Calculated properties

Within HSE06 hybrid DFT, NaCu7Ti2Se8 [F-43m] is found to have a net spin moment of 0.0 Bohr magnetons per atom.

Al2BGaO6 [Pna2_1, no. 33] was studied in r2SCAN meta-GGA, where its net spin moment equals 0.0 Bohr magnetons per atom.